Computed values

## ZnMg5O6 [P-3m1, #164]
SCAN results
calculated bandgap energy: 4.23 eV

## Mg3ZnSe4 [R-3m], at 5 GPa
RS-DDH results
calculated bandgap energy: 1.91 eV

## ZrMg [P4/nmm, #129]
vdW-DF-cx results
calculated bandgap energy: 0.00 eV

## CaSnO3 [Cmcm]
GW (G₀W₀@PBEsol) results
calculated bandgap energy: 4.24 eV
measured: CaSnO3 (orthorhombic perovskite): band gap 4.4 eV

## Ca2AsP3N8 [P1]
HSE06 results
calculated bandgap energy: 4.50 eV

## HgB2C8N8 [P-3m1], -3% biaxial strain in the (0001) plane
LDA results
calculated bandgap energy: 4.47 eV

## Ir3Re [P63/mmc, #194]
LDA results
calculated bandgap energy: 0.00 eV

## ordered Sn0.5Ge0.3Si0.2 [R3m, #160]
r²SCAN results
calculated bandgap energy: 0.00 eV

## PdCuAsSe [P4/nmm]
HSE06 results
calculated bandgap energy: 0.00 eV

## BiSn6Au3Sb2 [C2/m, #12], uniaxial [001] strain of -1.5%
r²SCAN results
calculated bandgap energy: 0.00 eV

## GaIr2Zn [Fm-3m, #225]
r²SCAN results
calculated bandgap energy: 0.00 eV

## Cu2Ga2Se3Te [C2]
HSE06 results
calculated bandgap energy: 1.31 eV

## Ru3Ir [P63/mmc, #194]
AM05 results
calculated bandgap energy: 0.00 eV

## rubidium hexafluoroplatinate(IV) [Fm-3m, #225]
HSE06 results
calculated bandgap energy: 5.02 eV

## Lu3LaN2Se2F2 [Cm, #8], under biaxial strain of +1% in the (010) plane
optB86b-vdW results
calculated bandgap energy: 1.45 eV

## BaRuNiAs2 [I-4m2]
HSE06 results
calculated bandgap energy: 0.00 eV

## CdSc4P4S [R3m]
HSE06 results
calculated bandgap energy: 2.27 eV

## HfO2 [P42/nmc], -1% uniaxial strain along [110]
GLLB-SC results
calculated bandgap energy: 7.81 eV
measured: unstrained HfO2 (amorphous): band gap 5.7 eV (electron energy loss spectroscopy)

## Ge2PtS6 [C2/m, #12]
LDA results
calculated bandgap energy: 0.99 eV

## MoAg2Cu [I4/mmm], on the lattice of MoRh2Cu
optB86b-vdW results
calculated bandgap energy: 0.00 eV

## Mo2TaSi6 [C222, #21]
TPSS results
calculated bandgap energy: 0.00 eV

## Ba2BiSbO6 [C2/m], +3% uniaxial strain along [100], other dimensions held
BLYP+D3 results
calculated bandgap energy: 1.18 eV

## AlB3N4 [P-43m, #215], +3% uniaxial deformation along [111], cell otherwise fixed
LDA results
calculated bandgap energy: 3.37 eV

## PtNbTa2 [Fm-3m, #225]
r²SCAN results
calculated bandgap energy: 0.00 eV

## Zr2Pt2GaSb [I-42d], at 4 GPa
HSE06 results
calculated bandgap energy: 1.48 eV

## BaY [P-3m1]
PBEsol results
calculated bandgap energy: 0.00 eV

## ordered Cs1.25K0.75S0.5Se0.5 [Cm, #8], uniaxial [100] strain of -2.4%
PBEsol results
calculated bandgap energy: 1.95 eV

## orthorhombic bismuth metasilicate [Cmc21, #36]
HSE06 results
calculated bandgap energy: 4.02 eV

## Sc2Ba2O5 [C2/m, #12], fixed Ba2In2O5 cell
DD-RSH-CAM results
calculated bandgap energy: 6.67 eV

## cuprous cyanide [P6mm, #183], fixed AuCN cell
sX-LDA results
calculated bandgap energy: 3.23 eV

## Pd2YAs2 [P-3m1, #164]
HISS+SOC results
calculated bandgap energy: 0.00 eV

## LiPd5 [Cmmm, #65]
HSE06 results
calculated bandgap energy: 0.00 eV